Calculated properties

[transition-state theory on rev-vdW-DF2//r2SCAN+rVV10] α-cristobalite SiO2(101) slab with 4.9 single Si–OH groups per square nanometer of surface, reaction Ga-O-H* + Sn(NMe2)4 → Ga-O-Sn(NMe2)3* + HNMe2 (next cycle's ligand exchange; following O-H* + GaMe3 → O-GaMe2* + CH4 and then O-GaMe2* + H2O → O-GaMe(OH)* + CH4 and then O-GaMe(OH)* + H2O → O-Ga(OH)2* + CH4; the grafted Ga is bonded to one O and one OH of the surface), 1.63 nm² surface cell (remark: r2SCAN+rVV10 missed its lab check on barriers; a barrierless path may exist; a lower path may exist; the products lie above the transition state; the starting surface has a lower form): log10 of the first-order rate constant in s⁻¹ for barrier crossing from the adsorbed state at 100 °C = 10.0, log10 of the first-order rate constant in s⁻¹ for barrier crossing from the adsorbed state at 200 °C = 10.7, log10 of the first-order rate constant in s⁻¹ for barrier crossing from the adsorbed state at 300 °C = 11.1, log10 of the first-order rate constant in s⁻¹ for barrier crossing from the adsorbed state at 400 °C = 11.4
[transition-state theory on rev-vdW-DF2//r2SCAN+rVV10] β-Si3N4(0001) with surface Si-H and NH densities of 6.0 and 6.0 nm⁻², etch step (*N)2(*NH)SiH + HF(g) + HF(g) → (*N)2SiHF···*NH2 + HF(g) (HF adding across the Si-N back bond (to *NH), with a second HF as the proton's relay), 1.50 nm² supercell (remark: r2SCAN+rVV10 missed its lab check on barriers; the products lie above the transition state): base-10 logarithm of the first-order rate constant in s⁻¹ for reaction of the adsorbed reactant at 25 °C = 1.9, base-10 logarithm of the first-order rate constant in s⁻¹ for reaction of the adsorbed reactant at 250 °C = 6.1, base-10 logarithm of the first-order rate constant in s⁻¹ for reaction of the adsorbed reactant at 600 °C = 8.3
[transition-state theory on r2SCAN+rVV10] H-terminated Si(100)-(2×1) with one H per dimer atom, reaction Si-H* + Zr(MeCp)2Me(OMe) → Si-Zr(MeCp)2(OMe)* + CH4 (ligand exchange on a hydrogen-ended surface), 1.18 nm² surface cell (remark: not checked against measurements; crowded by its periodic images): log10 of the first-order rate constant in s⁻¹ for barrier crossing from the adsorbed state at 100 °C = -3.4, log10 of the first-order rate constant in s⁻¹ for barrier crossing from the adsorbed state at 200 °C = 0.1, log10 of the first-order rate constant in s⁻¹ for barrier crossing from the adsorbed state at 300 °C = 2.3, log10 of the first-order rate constant in s⁻¹ for barrier crossing from the adsorbed state at 400 °C = 3.9